AuCuGa₂Te₃Se (Cm) was studied in DFT (PBEsol), where its calculated band gap equals 0.00 eV.
Within GW (G0W0 from r2SCAN), Ba₂SrCdS₄ (Cmmm) is found to have a calculated band gap of 2.64 eV.
Within hybrid DFT (HSE06), TiAuGa (F-43m) (at the lattice parameters of HfAuGa) is found to have a calculated band gap of 0.88 eV.
ScRu₃C (Pm-3m) was studied in DFT (PBEsol), where its calculated band gap equals 0.00 eV.